Crystal, Symmetry, Functional, Electron effective mass m* [m₀]
tetragonal RbAuS2, P4/mbm, r²SCAN, 0.66
rhombohedral Zn6HgS6Se, R3m, r²SCAN, 0.19
orthorhombic BaY2O4 (barium yttrium oxide), Cmcm, HSE12s, 0.58
tetragonal MgZn4Te4S, I-4, DFT-LDA, 0.11